We ran DD-PBE0 on HSE06 geometries on the Zr-vacancy pair (Zr_{La}–V_{O}) in hexagonal lanthana in P-3m1 (charge -2, spin 3/2, on the O site with 4 La at a mean 2.39 Å, about C3v symmetry, nucleus: La with 7 O at 2.39 to 2.79 Å, 3.87 Å from the atom with the most spin, mean of 3 alike) (remark: hardly checked against measurements for such a metal; the orbital term is left out, and may be large; the isotropic part lacks core polarization) and found that its ¹³⁹La isotropic hyperfine coupling constant is 1.32 MHz and its lanthanum-139 axial hyperfine parameter b (with A∥ = a + 2b) is 0.67 MHz.